Compound, System, Theory, Remark, "Fermi level, counted upwards from the conduction band minimum, at which the ion takes two electrons and parts into a neutral O vacancy and a distant ion (charge +1) [eV]"
F_O in low-density a-InGaZnO4 (5.53 g/cm³), "where the removed O had bonds to Ga (1.86 Å), Zn (1.94 Å) and In (2.32 and 2.40 Å)", DD-PBE0, a learned potential made the glass; not checked against measurements; one site in one model, -0.02